With HSE06@PBE, we obtain for a 2D slab of CdI2 a calculated minimum direct band gap of 3.620 eV.